rigid-ion Morse (force field) predicts that Zr2TiGeO8 (Pmmm) (remark: doubtful: the cell and its end members may not have kept one structure) has an energy of mixing from Zr3GeO8 and Ti3GeO8 in the Pmmm structure of 34.25 meV/atom.